Computed values

## Ge5Si3 (space group P3m1)
GFN1-xTB (tight binding) results
calculated widest gap near the Fermi level: 0.234 eV
calculated gap between filled and empty levels: 0.234 eV

## tetragonal hafnium titanium oxide (HfTiO<sub>4</sub>) (space group No. 119), bismuth replacing titanium, 1 of 5 replaced
PBE results
calculated widest gap near the Fermi level: 1.244 eV
calculated gap between filled and empty levels: 0.149 eV
measured: HfTiO4 (orthorhombic, Pbcn): optical gap 3.42 eV (film, annealed, indirect allowed transition, XPS Hf:Ti 0.38:0.62, optical absorption)